Calculated properties

ordered InP$_{0.8}$Sb$_{0.2}$ (space group #119) by PET-OMat-S (machine-learned potential) => polycrystalline shear modulus in the Voigt-Reuss-Hill approximation 26.46 GPa, Hill Young's modulus E$_H$ 67.89 GPa, C$_{11}$ 93.28 GPa, C$_{12}$ 23.14 GPa, C$_{13}$ 40.30 GPa, C$_{33}$ 74.70 GPa
CaTaN2 (space group R-3m) by DFT-HSE06 => electronic density of states near the Fermi level (within about 0.2 eV) 0.257 states/eV per atom, ⟨v$_F$⟩ 7.162 10⁵ m/s, polycrystalline shear modulus in the Voigt-Reuss-Hill approximation 162.8 GPa, Hill Young's modulus E$_H$ 390.8 GPa, C$_{11}$ 452.6 GPa, C$_{12}$ 102.7 GPa
TaRuO4 (space group Cmmm) by DFT-HSE06 => E$_{form}$ -2.0 eV/atom
ZnAl$_5$V$_2$ (space group #65) by PBEsol+SOC (remark: doubtful: the cell and its end members may not have kept one structure) => alloy formation enthalpy from the I4/mmm parent compounds VAl$_3$ and VZn$_3$ -15.92 meV/atom
CdIr2Sn2 (space group P-3m1), +3% biaxial strain in the (0001) plane by OFR2 => volume per atom 20 Å3/atom
IrRuTiMg (space group #216) by DFT (LDA) => volume per atom 14 Å3/atom
Sc5Nb2O12 (space group C2/m), -1.5% biaxial strain in the (100) plane by DFT-r2SCAN => lowest ω$_{opt}$(Γ) (< 0 if imaginary) 94.06 1/cm
In2GaAlN4 (space group P-42m), (001) biaxial strain, ε_∥ = -3%, ε_⊥ = 0 by DFT-PBEsol => ΔE vs. the undeformed cell 28.86 meV/atom, average in-plane stress (tensile positive) -12.10 GPa